According to optB88-vdW//rev-vdW-DF2, the reaction Mo(CH2CHCH2)Cp(CO)2* → Mo(CH2CHCH2)(CO)2* + (Cp)* on Mo(110) precovered with 1.7 CH2CHCH2 per nm² (1.75 nm² cell) (remark: the same calculation in rev-vdW-DF2 missed its lab check on clean surfaces' barriers; a lower path may have been missed; only an estimate, as no saddle converged; DFT didn't follow the whole path) has a TS energy vs. gas-phase reactant of -1.70 eV.

According to r2SCAN+rVV10//rev-vdW-DF2, the reaction SiH2I2* → SiH2I* + I* on Si-terminated PtSi(011) (axes b < a < c) precovered with 6.3 Cl per nm² (1.58 nm² cell) (remark: the same calculation in rev-vdW-DF2 missed its lab check on clean surfaces' barriers; the barrier may be too high, as the path starts above the reactants' lowest state; the layer rearranges into a higher form than its reference, and a lower one may exist) has a TS energy vs. gas-phase reactant of 1.13 eV.

According to r2SCAN+rVV10//rev-vdW-DF2, the reaction Ru(PhEt)(chd)* → Ru(cyclo[C(CHCH3)CHCHCHCHCH])(chd)* + H* on Ru(0001) precovered with 5.0 H per nm² (1.59 nm² cell, PhEt: ethylbenzene, chd: 1,3-cyclohexadiene) (remark: the same calculation in rev-vdW-DF2 missed its lab check on clean surfaces' barriers; the search may have missed a lower arrangement of the layer; any barrier to entering the layer is left out) has a TS energy vs. gas-phase reactant of -1.98 eV.

At the r2SCAN+rVV10//rev-vdW-DF2 level, the bond-breaking step N2H4* → NH2NH* + H* on chlorine-precovered rhodium (111), 6.0 Cl nm⁻² (1.01 nm² cell) (remark: the same calculation in rev-vdW-DF2 missed its lab check on clean surfaces' barriers; any barrier to entering the layer is left out; the slab's lower magnetic state isn't used) shows a TS energy vs. gas-phase reactant of -0.72 eV.

At the RPBE//rev-vdW-DF2 level, the reaction SiI3CH2CHCH2* → SiI2CH2CHCH2* + I* on Si-terminated CoSi2(111) shows a TS energy vs. gas-phase reactant of 1.28 eV.

According to RPBE//rev-vdW-DF2, splitting of chemisorbed SiBr4 into adsorbed SiBr3 and a bromine adatom on Si-terminated WSi2(112) with the tetragonal structure has a TS energy vs. gas-phase reactant of 0.67 eV.

At the RPBE//rev-vdW-DF2 level, the reaction SiBr3CH3* → SiBr2CH3* + Br* on Si-terminated C49-TiSi2(021) (axes a < c < b) shows a TS energy vs. gas-phase reactant of 1.05 eV.

At the optB88-vdW//rev-vdW-DF2 level, the reaction Cu(dmap)2* → Cu(CH3N(CH3)CH2CH(CH2)O)(dmap)* + H* on Al-terminated θ-CuAl2(001) precovered with 1.6 dmap per nm² (1.83 nm² cell, dmap: 1-dimethylamino-2-propoxide) (remark: the same calculation in rev-vdW-DF2 missed its lab check on clean surfaces' barriers; the surface itself rearranges; the layer rearranges into a higher form than its reference, and a lower one may exist; a lower path, on which other bonds change too, may exist) shows a TS energy vs. gas-phase reactant of -1.44 eV.

At the RPBE//rev-vdW-DF2 level, N,N'-dimethylacetamidinate (Me-amd) dissociation Al(Me-amd)I2* → AlI2* + Me-amd* on Al/Co-terminated CoAl(110) (Me-amd: N,N'-dimethylacetamidinate) (remark: close to its periodic image, so may depend on the cell's size; only an estimate, as no saddle converged; further bonds break past the saddle) shows a TS energy vs. gas-phase reactant of 1.54 eV.

According to rev-vdW-DF2, the reaction MoH2Cp2* → MoH2(cyclo[CCHCHCHCH])(Cp)* + H* on Si-terminated tetragonal MoSi2(112) precovered with 15.7 Si per nm² (1.65 nm² cell) (remark: this method missed its lab check on clean surfaces' barriers; the barrier may be far too high, as the path may not begin at the reactant's lowest pose; the surface itself rearranges; the layer rearranges into a lower form than its reference; the search may have missed a lower arrangement of the layer; the layer is metastable) has a TS energy vs. gas-phase reactant of 0.36 eV.

According to RPBE//rev-vdW-DF2, the reaction RuCp2* → Ru(cyclo[CCHCHCHCH])(Cp)* + H* on Al-terminated RuAl(100) precovered with 22.3 Ru per nm² (1.61 nm² cell) (remark: the barrier may be far too high, as the path may not begin at the reactant's lowest pose; the program warned about an electronic state; the search may have missed a lower arrangement of the layer) has a TS energy vs. gas-phase reactant of -1.78 eV.